DFT results

Crystal  Space group  Case  Theory  Δz above the unrelaxed top layer of the terrace [Å]  Closest Co-Cu contact [Å]
copper  No. 225  cobalt as a solute on the (100) face, stepped (9 1̄ 1) surface without reconstruction, 11.4 Å terraces, steps parallel to [011], one first-layer Cu at the terrace center replaced by Co for every 7.6 Å of step  PBEsol  -0.11  2.45